Calculated properties

* In2Sn in C2/m: PBEsol density of states within about 0.2 eV of the Fermi level 0.445 states/eV per atom
* (010)-oriented ordered W₀.₅Mo₀.₅Ge₂ surface in Cmmm, No. 65, slab thickness = 4.1 Å: PBEsol density of states within about 0.2 eV of the Fermi level 1.190 states/eV per atom
* (112̄0)-oriented Ru₃Mo₂W surface in P6̄m2, No. 187, slab thickness = 4.1 Å: GAM density of states within about 0.2 eV of the Fermi level 1.361 states/eV per atom
* Sc2InS in R-3m, (11-20) surface, 7.1 Å film: HSE06 density of states within about 0.2 eV of the Fermi level 0.504 states/eV per atom